[r²SCAN] Ca2 La1 Y1 (#99), (110) face, film 10.5 angstroms in thickness: surface energy = 0.66 J/m2
[HSE] Pt3Cu2 (P4/m), (110) surface, 4.3 Å film (remark: doubtful: it includes the strain energy of another functional's geometry): surface energy = 1.97 J/m2
[r²SCAN] alpha-CsReO4, (001) face, film 11.0 angstroms in thickness: surface energy = 0.15 J/m2
[r²SCAN+rVV10] B2 ScIr (#221), (110) face, film 11.3 angstroms in thickness: surface energy = 2.28 J/m2
[SevenNet-l3i5 (machine-learned potential)] Cd2 Hg1 S1 Se2 (#36), (010) face, film 3.7 angstroms in thickness: surface energy = 0.16 J/m2
[PET-OMAD-S (machine-learned potential)] Au6 Ba2 Mg1 Si1 (#166), (10-10) face, film 7.8 angstroms in thickness: surface energy = 0.68 J/m2
[r²SCAN] Sc2Au3In (P-3m1), (10-10) surface, 12.3 Å film: surface energy = 1.19 J/m2
[PET-MAD-S 1.6 (machine-learned potential)] Al1 Ir2 Sb1 Ta2 (#122), (110) face, film 10.7 angstroms in thickness: surface energy = 2.19 J/m2
[r²SCAN] Sr5CaZn4 (P4/mmm), (101) surface, 11.3 Å film: surface energy = 0.68 J/m2
[HSE] Ag8 Ge1 (#139), (100) face, film 4.3 angstroms in thickness (remark: doubtful: it includes the strain energy of another functional's geometry): surface energy = 0.91 J/m2
[HISS] GeO2 (C2/m), (001) surface, 15.1 Å film (remark: doubtful: it includes the strain energy of another functional's geometry): surface energy = 0.68 J/m2
[HSE] ordered PbS0.4Se0.6 (#71), (100) face, film 8.5 angstroms in thickness: surface energy = 0.22 J/m2